{"formula": "SiO2 on (110) silicon", "case": "O atom (bonded to 2 Si at 1.62 Å with an angle of 149°; 1.6 Å from the defect's centre; 1.8 Å into the amorphous SiO2 from the interface) at a Si dangling bond (backed by two O and one Si) (charge 0; spin moment 1 μB; 1.4 Å into the amorphous SiO2 from the interface) in a stack", "xc": "HSE06", "remark": "one small model of the interface", "IAO atomic charge of oxygen in the electronic ground state [e]": -0.90}
{"formula": "HfO2/SiO2/Si(110)", "case": "O atom (bonded to 1 Si at 1.64 Å and 2 Hf at 2.11 to 2.20 Å; at the SiO2/HfO2 interface nearest the channel's lower face) in a stack", "xc": "HSE06", "remark": "one small model of the interface", "IAO atomic charge of oxygen in the electronic ground state [e]": -0.85}
{"formula": "m-HfO2(001) on a-SiO2", "case": "O atom (bonded to 1 Si at 1.66 Å and 1 Hf at 1.98 Å with an angle of 104°; 2.1 Å from the defect's centre; 0.7 Å into the amorphous SiO2 from the interface) at interstitial H (charge -1; 2.3 Å into the amorphous SiO2 from the interface) in a stack", "xc": "HSE06", "remark": "one small model of the interface; includes a wider rearrangement of the stack; atoms move off their sites", "IAO atomic charge of oxygen in the electronic ground state [e]": -0.85}